Computed values

polar orthorhombic (Pca21) ZrO2 with Sr on 6.25% of the cation sites and Mo on 6.25% of the cation sites, stress-free, one quasi-random Zr28Sr2Mo2O64 cell, uniform polarization reversal with the polar and spacer layers swapping roles by DFT-LDA (remark: not checked against measurements) -> polarization switching barrier 20.0 meV per formula unit, relative energy of the reversed state (initial state = 0, dopants not redistributed) -4.9 meV per formula unit, ferroelectric polarization P_s along c, half of the total reversal 2P_s 55.1 μC/cm²
a 5-atom Mn cluster on monolayer MoS2, lowest form found, unreacted with the surface by rev-vdW-DF2 (remark: the same calculation in r2SCAN+rVV10 missed its lab check) -> energy gain per atom on clustering of isolated adatoms (positive if clustering is favorable) 0.93 eV
rearranged form of bare C54-TiSi2(001), after adsorbing 23.0 F per nm², reaction F(g) → F(surface), 1.57 nm² cell by r2SCAN+rVV10 (remark: not checked against measurements; a rebuilt layer, which a real surface needn't reach; r2SCAN+rVV10's magnetism here may be an artefact) -> cumulative average reaction energy up to this coverage, starting from zero -5.18 eV
low-density amorphous InGaZnO4 (5.24 g/cm³), Zn atom (bonded to 4 O; 2.16 Å from the defect) at an O vacancy with one H 4.2 Å away (charge -1; as H on metal; the missing O was bonded to 2 In and 1 Zn; the metals nearest to the vacant site are In at 1.6 Å, In at 1.8 Å, Zn at 2.2 Å, Zn at 2.6 Å and In at 3.4 Å) by r2SCAN meta-GGA (remark: not checked against measurements; a learned potential made the glass; metals trap two of the electrons, and in HSE06 such forms are almost never as stable as charge +1; without the cell's charged background, about 0.2 eV higher per unit of positive charge; with the core hole its sign may differ) -> ΔE_B(Zn 1s, initial state) with respect to the pristine-film Zn average -0.39 eV, initial-state zinc 1s core-electron binding energy minus that of the same atom without the defect -0.48 eV
Nb_i (intralayer) in free-standing monolayer 2H-WSe2 by HSE06 hybrid DFT (remark: the same atoms are lower as another defect; such sites, shapes and spins missed their lab check) -> total spin magnetisation (q = +1) 0.0 Bohr magnetons, Nb–W bond length to the nearest neighbor (q = +1) 2.44 Å, Bader charge on Nb (q = +1) 1.28 e, total spin magnetisation (q = 0) 1 Bohr magnetons, Nb–Se bond length to the nearest neighbor (q = 0) 2.46 Å, Bader charge on Nb (q = 0) 1.30 e
free-standing GeO2(110) thin film (rutile, P42/mnm, 6 cation layers), p(2×1), clean surfaces, 2 Al on Ge sites plus 1 O vacancy per 36 Å², dopants one cation layer below the surface by LDA on r2SCAN+rVV10 geometries (remark: not checked against measurements) -> solution energy (taking up corundum and giving off rutile GeO2) 0.693 eV per Al, doping-induced change in the vacuum level difference (dopant-side surface minus opposite surface) -2.02 eV
a free-standing (-111) film of 6 cation layers cut from monoclinic (P21/c) Hf0.5Zr0.5O2, Hf and Zr in alternate planes, bare, doped with 2 Dy for Hf and 1 O vacancy per 44 Å² cell, dopants in the middle layers by PBEsol on r2SCAN+rVV10 geometries (remark: not checked against measurements) -> incorporation energy per Dy dopant from C-type Dy2O3, with monoclinic HfO2 as by-product 0.656 eV per Dy, vacuum-level step change abs(ΔE_vac(doped) − ΔE_vac(undoped)) 0.12 eV
ordered Hf0.5Zr0.5O2 in Pc, pair made of a Ga substitutional on Hf and an O vacancy (GaHf–VO), polar orthorhombic phase, Hf and Zr in alternate (001) planes, charge -2, spin 1/2, on the O site with 2 Hf and 1 Zr at a mean 2.11 Å, about C1 symmetry, nucleus: O with 1 Hf at 2.02 Å, 1 Ga at 2.04 Å and 1 Zr at 2.15 Å, 4.19 Å from the atom with the most spin by HSE06 hybrid DFT -> ¹⁷O principal hyperfine coupling constant (smallest in magnitude) -14.9 MHz, ¹⁷O principal hyperfine coupling constant (middle by magnitude) -15.4 MHz, oxygen-17 hyperfine interaction tensor eigenvalue farthest from zero -20.8 MHz, core correction A_1c to the ¹⁷O Fermi-contact hyperfine coupling 0.85 MHz
initially bare monoclinic WO3(001), after replacing 1.8 O per nm² by 2 Br each, reaction O(surface) + 2 HBr(g) → 2 Br(surface) + H2O(g), 1.08 nm² cell by RPA@PBEsol//r2SCAN+rVV10 (remark: not checked against measurements) -> cumulative average reaction energy up to this coverage, starting from zero -0.61 eV
ordered Ge0.25Si0.75 in P-4m2, Te substitutional on Ge (TeGe), atomically ordered alloy, growth limit most favourable to defect formation, tellurium and germanium chemical potentials of -0.21 and 0 eV, respectively, measured from the elements by r2SCAN with HSE06 band edges (remark: the defect may not keep this charge in a larger cell; not checked against measurements) -> formation energy (charge -1, Fermi level at VBM) 3.91 eV
As2Se3 glass, reaction As-Se + H2 → As-H + H-Se of one molecule with one As-Se bond, averaged over 3 representative bonds by PBE0-D3(BJ) on r2SCAN+rVV10 geometries (remark: barely checked against measurements; a learned potential made the glass; probably about 0.2 eV too low, to judge by coupled cluster on molecules; many such bonds gave no path; at some sites the attacked bond doesn't fully break) -> transition-state energy relative to the gas-phase molecule and pristine glass 1.78 eV, barrier to reaction from the molecule's energetically most favourable state beside the bond 1.53 eV
(0001) face of AlN with three quarters of its outermost aluminum atoms bound to OH and the remainder to H2O, C atom (in C8H26HfN4; bonded to 3 H and N; one of 8 alike) of reacted Hf(NMe2)4 (turned into C8H26HfN4 (with H2 from the slab, on O)), adsorbate coverage of 1.00 per nm² by r2SCAN ΔSCF on r2SCAN+rVV10 geometries (remark: its lab check passed, but had no case like this; the slab has an unscreened polarization field; the surface is metastable, as it has a lower form; the slab's own field lowers the top's lines by roughly 0.55 eV against the substrate's; other products may be lower) -> C 1s core ionization energy (relative to the vacuum level of the surface with no adsorbate, calibrated using one experimental peak) 291.55 eV
amorphous 2:1:2 indium-gallium-zinc oxide, In atom (bonded to 5 O at 2.10 to 2.18 Å), undefected host, quenched structure no. 7 by LAK on r2SCAN geometries (remark: such values missed their lab check, which had only other elements; a learned potential made the glass) -> ¹¹⁵In quadrupole coupling C_Q (eQV_zz/h) 159 MHz
gas-phase ligand exchange Sc(Me-amd)Cp2 + SiH3N(CH3)2 → Sc(N(CH3)2)Cp2 + SiH3N(C(CH3)(NCH3))(CH3), Me-amd: N,N'-dimethylacetamidinate by ωB97X-D3(BJ) -> entropy of the singlet transition state for step 1 of 2 relative to the separated reactants at 298 K and 1 bar -255.6 J/(mol K), ΔZPE‡ relative to separated reactants (singlet path, step 1 of 2) 17.0 kJ mol⁻¹
reaction Ir(MeCp)(cod)* → Ir(MeCp)* + cod* on Ir(211) precovered with 7.7 CO per nm², 1.82 nm² cell, cod: 1,5-cyclooctadiene by rev-vdW-DF2 (remark: a lower path may have been missed; DFT didn't follow the whole path) -> TS Ir···C distance (bond cleavage) 2.75 Å, magnitude of the TS imaginary frequency with the slab atoms held fixed 52 cm⁻¹, Q_ads^TS (Bader, net) 0.25 e, ZPVE correction to the forward barrier height -0.07 eV
reaction SiCl* → Cl* + Si* on Si-terminated tetragonal WSi2(112) precovered with 12.1 O per nm², lateral cell area: 1.24 nm² by RPBE//rev-vdW-DF2 (remark: the surface itself rearranges; the layer rearranges into a higher form than its reference, and a lower one may exist; an adsorbed state may be short-lived; the barrier may be far too high, as the path may not begin at the reactant's lowest pose; the saddle has no imaginary mode on a rigid slab; may include a further rebuilding of the surface) -> intrinsic activation energy of the surface step, from the adsorbed reactant 0.64 eV
amorphous In-Zn-O with In:Zn = 1:3, In atom (with a share of the trapped electrons; neighbours O at 2.11, 2.22 and 2.27 Å; nearest metal Zn at 2.72 Å; 1.88 Å from the defect) at an O vacancy holding one H (charge -1; as H on metal; the missing O was bonded to 3 In and 1 Zn; nearest metals Zn at 1.8 Å, In at 1.9 Å, Zn at 2.0 Å, In at 2.8 Å and In at 3.7 Å) by LAK ΔSCF on r2SCAN geometries (remark: not checked against measurements; a learned potential made the glass; it may ionize in a larger cell; metals trap two of the electrons, and in HSE06 such forms are almost never as stable as charge +1; includes a lasting rearrangement of the glass; without the cell's charged background, about 0.2 eV higher per unit of positive charge) -> In 3d core-level binding energy shift relative to the In average in the defect-free film -0.02 eV
organosilicate glass (SiCOH) with one methyl group to three Si (modelled as Si30C10O55H30), reaction Si-O + CH3OH → Si-OCH3 + H-O of one molecule with one Si-O bond, at one 1.62 Å bond picked for a low transition state, with the attacked Si bonded to 4 O, and the leaving O to 2 Si at an angle of 122° to the bond, in the product by r2SCAN+rVV10 (remark: the glass is a bond-switching model) -> Bader atomic charge Q of the attacked silicon centre 3.25 e, leaving O Bader charge -1.50 e, atoms-in-molecules (AIM) net charge of the molecule's oxygen -1.41 e, partial charge (Bader) on the transferred H 0.67 e
reaction SiF3-OGa(OH)2(H2O) + HF2⁻ (aqueous Si–O cleavage, Ga silicate cluster model), associative pathway, 3 additional explicit waters, etchant concentration 1 mol/L by ωB97M-V/SMD//B3LYP-D4 (remark: this method missed its lab check; includes the metal's uptake of water; the metal may hold too few waters; forms with a further bridge, which can be much lower, were left out) -> ΔG for forming the fourth intermediate, an adduct, from the isolated reactants at 25 °C -23.0 kJ mol⁻¹, free energy of TS5 (Si-O bond breaking) at 25 °C with respect to the separated reactants -18.4 kJ mol⁻¹, Gibbs energy ΔG of the post-reactive complex relative to the reactants at infinite separation (25 °C) -21.1 kJ mol⁻¹
cassiterite (SnO2), pair made of a N substitutional on O and a N substitutional on O (NO–NO), charge -1, spin 1/2, about Cs symmetry, nucleus: N with 3 Sn at 2.10 to 2.11 Å, part of the defect and with the most spin by r2SCAN on HSE06 geometries -> ¹⁴N nuclear quadrupole coupling constant 3.75 MHz, atomic spin population (Voronoi partitioning) 0.872 electrons
surface reaction cyclo[C(CHCH3)CHCHCHCH](ads) → cyclo[C(CCH3)CHCHCHCH](ads) + H(ads) on CoSi2(110) with mixed Co/Si termination by optB88-vdW//rev-vdW-DF2 (remark: the same calculation in rev-vdW-DF2 missed its lab check) -> intrinsic activation energy of the surface step, from the adsorbed reactant 1.19 eV, E_TS − E(gas-phase reactant) -0.96 eV
Si52N56H16 model of Si-rich a-SiN:H with 13% hydrogen content, one He atom by PBE0-D3(BJ) on r2SCAN+rVV10 geometries (remark: not checked against measurements; the glass is a bond-switching model) -> incorporation energy at the lowest-energy site (relative to the isolated gas species, negative if bound, median of 5 supercells) -0.03 eV
F-43m phase of AlSb with Si-for-Sb substitution at 6.25% of the Sb positions (doping level 1.1×10²¹ cm⁻³), periodic dopant array, charge state q = 0, cell fixed to the undoped r2SCAN+rVV10 lattice, no SOC by LAK on r2SCAN geometries (remark: not checked against measurements) -> distance of E_F below the VB edge (undoped host, equal number of holes, jellium countercharge) 0.280 eV
O_i near Al2O3/As-terminated In0.5Ga0.5As(001), 0.2 Å into the In0.5Ga0.5As from interface 1, the upper As-terminated (001) face of In0.5Ga0.5As against Al2O3, bonded to 1 Al + 1 As at charge +2, bonded to 1 Al + 1 As at charge 0, Fermi level at the VBM of In0.5Ga0.5As, against O2 molecules by r2SCAN meta-GGA (remark: one site in one model; includes a wider rearrangement of the stack; not checked against measurements) -> E_f (q = +1) -2.42 eV, E_f (q = 0) -2.76 eV